DFT results

compound  space group  system  theory  remark  result
Bi2Se2S  R3m, #160  point defect Se_{Bi}, site 3a at 0 0 0, in the growth that favours it most  r2SCAN+rVV10 with HSE06 band edges  further charges may be stable  defect formation energy at the valence band maximum (q = +1) 0.35 eV; defect formation energy at the valence band maximum (q = 0) 0.97 eV; defect formation energy at the valence band maximum (q = -1) 1.49 eV
cubic dysprosium sesquioxide  -  point defect B_{O}  r2SCAN with HSE06 band edges  further charges may be stable  luminescence band width at 300 K for capture of a hole by the defect with charge +2 0.58 eV
CaBiO5P(100)  P-1, #2  BiO2 termination above O, from the bulk band edges  r2SCAN meta-GGA  -  electron affinity 1.9 eV
AlK3Cs6Sb4(0001)  P63/mmc, #194  a half-occupied layer of Cs termination above K3AlSb3, from the bulk band edges  HSE06 hybrid DFT  -  E_vac − E_VBM 2.3 eV
PbNa2I4  Cmmm, #65  point defect Vac_{I}, site 4g at 0.24 0 0, in the growth that favours it most  r2SCAN+rVV10 with HSE06 band edges  further charges may be stable  defect formation energy at the valence band maximum (q = +1) -0.62 eV; defect formation energy at the valence band maximum (q = 0) 1.52 eV; defect formation energy at the valence band maximum (q = -1) 4.01 eV
orthorhombic ruthenium diboride  -  point defect Vac_{Ru} (q = 0), Ru-rich  r2SCAN meta-GGA  -  formation energy E_f 3.9 eV
AlSc2YC(001)  P4/mmm, #123  Sc2C termination above YAl  r2SCAN meta-GGA  -  E_vac − E_F 3.5 eV
AgSn2TeS3  R-3m  (01-15) surface, ending in half a plane of Sn over 2 S, from the bulk band edges  r2SCAN+rVV10  -  E_vac − E_VBM 5.4 eV
Ni2TbB2(101)  C2/c, #15  NiB termination above Tb  r2SCAN meta-GGA  -  E_vac − E_F 3.8 eV
Li6UO6  R-3m  neutral O vacancy, O-rich  r2SCAN meta-GGA  -  defect formation energy without geometry optimisation 5.85 eV; net magnetic moment change Δμ 2 Bohr magnetons
CrMnK3O8  R3m, #160  point defect Pr_{K}, site 3a at 0 0 0  r2SCAN with HSE06 band edges  further charges may be stable; 4f levels left out  (2+/+) defect level above the top of the valence band 0.51 eV; (2+/+) defect level below the bottom of the conduction band 1.54 eV
ordered ZnSe0.5S0.5  P3m1, #156  point defect Vac_{Zn}, site 1a at 0 0 0  r2SCAN with HSE06 band edges  -  emission FWHM at 300 K for electron capture in charge state -1 0.36 eV